crystal  system  theory  d(Hf–O_phenolic) [angstrom]  Hf–O(carboxyl) bond length [angstrom]  shortest Hf–OH bond length [angstrom]  longest Hf–O(hydroxide) bond length [angstrom]  min. Hf–water bond length [angstrom]  greatest hafnium–oxygen bond length to an aqua ligand [angstrom]
aqueous [Hf(C7H4O3)(OH)2(H2O)3]  distorted capped trigonal prismatic, singlet, ligand bound by 1 carboxyl O and 1 phenolic O; ligand, in any protonation state: salicylate  B3LYP-D4/C-PCM with no outer waters  2.085  2.125  2.016  2.056  2.311  2.362